formula; symmetry; system; theory; remark; result
ScPdSn; P-62m; -; WC; -; DOS near E_F (about ±0.4 eV) 0.427 states/eV per atom
Mn9Fe3Co2Ge2; Pm; -; DFT (PBEsol); doubtful; "DOS near E_F (about ±0.4 eV) 1.157 states/eV per atom; spin polarization around the Fermi energy 24.94 %; highest spin magnetic moment among all atomic sites 2.110 μ_B; mixing enthalpy with respect to R-3m Fe6CoGe and R-3m Mn6CoGe 12.41 meV per atom"
ZrTiTa2N4; Pmm2; Hf substituting for Ti, 1 in 4; optB88-vdW; -; DOS near E_F (about ±0.4 eV) 0.362 states/eV per atom
thiospinel Lu2FeS4; -; -; OFR2; -; "DOS near E_F (about ±0.4 eV) 0.390 states/eV per atom; spin polarization around the Fermi energy -98.47 %; highest spin magnetic moment among all atomic sites 3.306 μ_B"
MoW3Cr9; R3m; -; HSEsol; -; "DOS near E_F (about ±0.4 eV) 0.693 states/eV per atom; mixing enthalpy with respect to R-3m W4Cr9 and R-3m Mo4Cr9 -1.773 meV per atom"
YSi3; I4/mmm; Ti_Y (site 2 of 2), 25% Ti; DFT (PBEsol); -; DOS near E_F (about ±0.4 eV) 0.459 states/eV per atom
MgPt5As; P4/mmm; Si_As, 1 in 4; WC; -; DOS near E_F (about ±0.4 eV) 0.491 states/eV per atom
MnCoZn2; P4mm; -; DFT (r2SCAN); -; "DOS near E_F (about ±0.4 eV) 0.505 states/eV per atom; spin polarization around the Fermi energy -22.84 %; highest spin magnetic moment among all atomic sites 3.823 μ_B"
permingeatite (Cu3SbSe4); -; Pt_Cu (site 2 of 2), 1 in 12; DFT (r2SCAN); -; DOS near E_F (about ±0.4 eV) 0.403 states/eV per atom
YRu6As4; P-6m2; Pb substituting for As (9-fold site), 1 in 12; DFT (r2SCAN); -; DOS near E_F (about ±0.4 eV) 0.557 states/eV per atom
Sc2SbBi; Pbcm; -; rev-vdW-DF2; -; DOS near E_F (about ±0.4 eV) 0.299 states/eV per atom
YFePd6; P4/mmm; -; optB88-vdW; -; "DOS near E_F (about ±0.4 eV) 0.727 states/eV per atom; spin polarization around the Fermi energy -17.91 %; highest spin magnetic moment among all atomic sites 3.276 μ_B"
tantalum disilicide; P3212; Mo_Ta, 1 in 9; DFT (LDA); -; DOS near E_F (about ±0.4 eV) 0.300 states/eV per atom
HfZr2CN2; I4/mmm; P_C, 1 in 5; LAK; -; DOS near E_F (about ±0.4 eV) 0.276 states/eV per atom
LaAuGa2Al4; P4/mmm; -; HSEsol; -; DOS near E_F (about ±0.4 eV) 0.205 states/eV per atom
MoPd12; Im-3; neutral Mo_Pd, 26-atom cell; DFT (r2SCAN); -; DOS near E_F (about ±0.4 eV) 0.933 states/eV per atom
Sc6PtTe2; P31m; neutral Pt_Sc (11-fold site), 27-atom cell; r2SCAN+SOC; -; DOS near E_F (about ±0.4 eV) 0.853 states/eV per atom
Hf3TaS7Se; P3m1; Cl_S (site 4 of 7), 1 in 28; DFT (LDA); doubtful: the average over energy may be far from the value at the Fermi level itself, and can even change the other way; DOS near E_F (about ±0.4 eV) 0.189 states/eV per atom
ZrNi2Si2; I4/mmm; Sc_Zr, 1 in 5; DFT (r2SCAN); -; DOS near E_F (about ±0.4 eV) 0.585 states/eV per atom
LaCu4AsP2; P4/nmm; neutral V_As, 32-atom cell; WC; -; DOS near E_F (about ±0.4 eV) 0.220 states/eV per atom
Ca2Pt3CuGa4; P-4m2; Ag_Cu, 1 in 4; DFT (r2SCAN); -; DOS near E_F (about ±0.4 eV) 0.449 states/eV per atom
Nb2MoWO10; P-4m2; -; WC; -; "DOS near E_F (about ±0.4 eV) 0.288 states/eV per atom; mixing enthalpy with respect to P4/nmm NbMoO5 and P4/nmm NbWO5 -2.440 meV per atom"
Sc4PSe2S; P2/m; neutral Se_S, 32-atom cell; hybrid DFT (HSE06); -; DOS near E_F (about ±0.4 eV) 0.362 states/eV per atom
Ca2CuS3; C2/m; -; DFT (r2SCAN); -; DOS near E_F (about ±0.4 eV) 0.120 states/eV per atom
Au5CuBi; P4/mmm; Ag_Cu, 1 in 4; DFT (r2SCAN); -; DOS near E_F (about ±0.4 eV) 0.339 states/eV per atom
Pd2Au3AgIn3; P-62m; neutral In_Au, 27-atom cell; r2SCAN+rVV10; -; DOS near E_F (about ±0.4 eV) 0.305 states/eV per atom
NbPt3; I4/mmm; -; hybrid DFT (HSE06); -; "DOS near E_F (about ±0.4 eV) 0.364 states/eV per atom; polycrystalline shear modulus in the Voigt-Reuss-Hill approximation 120.6 GPa; E_VRH 316.9 GPa; second-order elastic constant C11 388.9 GPa; second-order elastic constant C12 229.2 GPa; second-order elastic constant C13 226.8 GPa"
palladium; Fm-3m; Zr_Pd, 1 in 27; hybrid DFT (HSE06); -; DOS near E_F (about ±0.4 eV) 1.139 states/eV per atom
AlB2-type hafnium diboride; P6/mmm; Fe_Hf, 1 in 8; r2SCAN+SOC; doubtful; "DOS near E_F (about ±0.4 eV) 0.141 states/eV per atom; net spin magnetization integrated over the cell 3.59 μ_B; highest spin magnetic moment among all atomic sites 3.119 μ_B"
La2AgCu3As4; P-4m2; neutral Cu vacancy (4-fold site), 30-atom cell; hybrid DFT (HSE06); -; DOS near E_F (about ±0.4 eV) 0.137 states/eV per atom
Ba2Al4Si3Ge; P-4m2; neutral Al vacancy (site 1 of 3), 30-atom cell; MS0; -; DOS near E_F (about ±0.4 eV) 0.260 states/eV per atom
Li3BaNb4O12; Im-3; -; hybrid DFT (HSE06); -; DOS near E_F (about ±0.4 eV) 0.127 states/eV per atom